Simulation summary

Crystal	Space group	Case	Functional	Average distance from S to its 5 nearest neighbors [Å]	Average distance from Se to its 5 nearest neighbors [Å]
Pb3SeSI2	P2/m, monoclinic	(2,2) superlattice	DFT-r2SCAN	2.934	3.012